{"compound": "freestanding (111)-oriented Hf₀.₅Zr₀.₅O₂ thin film 6 cation layers thick, cut from the ferroelectric orthorhombic Pca2_1 phase", "system": "polar axis c, Hf and Zr in alternate planes, with 1 × (OH⁻ added on the positive face and H⁺ added on the negative face), doped with 1 Si for Hf per 45 Å² cell, dopants in the middle layers", "method": "r²SCAN on r²SCAN+rVV10 geometries", "remark": "not checked against measurements", "solution energy (taking up α-cristobalite and giving off monoclinic HfO2) [eV per Si]": 2.219}